DFT results

Crystal; Space group; Theory; Net magnetic moment [μB per atom]
KAlPo2; I4/mcm; r²SCAN+rVV10; 0.00
orthorhombic SiSe2; Ibam; r²SCAN+D4; 0.00
Rb3PdH3; P4/mmm; r²SCAN+rVV10; 0.00
Ba4PtS3; Pm-3m; r²SCAN; 0.00
ScCl3; P63/mcm; r²SCAN; 0.00
ScCr3Se4S2; P-1; HSE06; 0.90
Li2CaNiH4; I-42m; r²SCAN; 0.00
Li3BiZn2O6; C2/m; r²SCAN; 0.00